alpha-alumina (No. 167), Pd<sub>Al</sub>, charge -1, spin 1, about C3 symmetry, nucleus: Al with 6 O at 1.84 to 2.01 Å, 2.8 Å from the atom with the most spin, mean of 3 alike; hybrid DFT (HSE06) (remark: the isotropic part lacks core polarization); principal ²⁷Al hyperfine value (smallest in size): -1.46 MHz; principal ²⁷Al hyperfine value (middle in size): -3.40 MHz; principal ²⁷Al hyperfine value (largest in size): -3.56 MHz
wurtzite AlN (P63mc), Ge on Al's site next to Li on Al's site, charge 0, spin 1/2, about Cs symmetry, nucleus: Al with 4 N at 1.87 to 1.91 Å, 1.89 Å from the atom with the most spin, mean of 2 alike; hybrid DFT (HSE06) (remark: the isotropic part lacks core polarization); principal ²⁷Al hyperfine value (smallest in size): -25.0 MHz; principal ²⁷Al hyperfine value (middle in size): -27.6 MHz; principal ²⁷Al hyperfine value (largest in size): -28.4 MHz